Calculated properties

With PET-OMAD-S (machine-learned potential), we obtain for a neutral S vacancy in SnOS [P213] (24-atom cell, from the pure elements) an E_form of 0.95 eV.
With r²SCAN, we obtain for a neutral Pd vacancy (site 2 of 3) in vysotskite (PdS) [P42/m] (32-atom cell, Pd-rich) an E_form of 2.68 eV.
Calculations on a neutral vacant Sc site (Va_Sc) in ScAlO₃ [R3c] (40-atom cell, from the pure elements) with GGA-PBEsol yield an E_form of 13.12 eV.
With GGA-PBE, we obtain for a neutral Ga self-interstitial (Gaᵢ) in Ga₂AsBi [C222] (under -1.5% of biaxial strain in the (110) plane (on the ordered crystal's own axes), 32-atom cell, from the pure elements) (remark: doubtful) an E_form of 1.09 eV.
With r²SCAN, we obtain for a neutral vacant C site (Va_C) in Ti₄HgPbC₂ [P-6m2] (32-atom cell, from the pure elements) an E_form of 3.43 eV.
With PBEsol+D3(BJ), we obtain for a neutral vacant Zn site (Va_Zn) (site 4 of 4) in ordered Mg₀.₂Zn₀.₈O [R3m] (30-atom cell, from the pure elements) (remark: doubtful: it includes the strain energy of another functional's geometry) an E_form of 6.22 eV.
With PET-OMat-S (machine-learned potential), we obtain for a neutral S-on-Hf antisite defect (S_Hf) in a sheet of HfS₂ (36-atom cell, Hf-rich) an E_form of 6.92 eV.
Calculations on a neutral vacant O site (Va_O) (site 3 of 4) in Re₂MoO₉ [Cmmm] (24-atom cell, from the pure elements) with GGA-PBE (remark: doubtful) yield an E_form of 3.33 eV.
Calculations on a neutral Al vacancy in AlGaO3 [R3c] (40-atom cell, from the pure elements) with GGA-PBE (remark: doubtful: it includes the strain energy of another functional's geometry) yield an E_form of 12.13 eV.
Calculations on a neutral vacant Sr site (Va_Sr) in SrAlGe [P-6m2] (24-atom cell, from the pure elements) with PET-OMat-S (machine-learned potential) yield an E_form of 2.17 eV.
Calculations on a neutral Sc-on-In antisite (site 2 of 3) in ScIn3O6 [R3] (30-atom cell, from the pure elements) with RPBE (remark: doubtful: it includes the strain energy of another functional's geometry) yield an E_form of -4.96 eV.
With LDA, we obtain for a neutral B self-interstitial (Bᵢ) in LaB₆ [Pm-3m] (28-atom cell, B-rich) (remark: doubtful: it includes the strain energy of another functional's geometry) an E_form of 3.86 eV.
Calculations on a neutral vacant Zr site (Va_Zr) in Zr₃Ti₂Si₃ [P6₃/mcm] (32-atom cell, from the pure elements) with PET-OMAD-S (machine-learned potential) yield an E_form of 3.67 eV.
With r²SCAN, we obtain for a neutral vacant Ga site (Va_Ga) (site 4 of 5) in InGa₅N₆ [P1] (24-atom cell, from the pure elements) an E_form of 7.14 eV.
Calculations on a neutral vacant Si site (Va_Si) in ZrSiC₂ [R3m] (64-atom cell, from the pure elements) with r²SCAN yield an E_form of 6.83 eV.
Calculations on a neutral Ga-on-N antisite defect (Ga_N) in GaAlNAs [P3m1] (36-atom cell, from the pure elements) with PET-OMat-S (machine-learned potential) yield an E_form of 1.83 eV.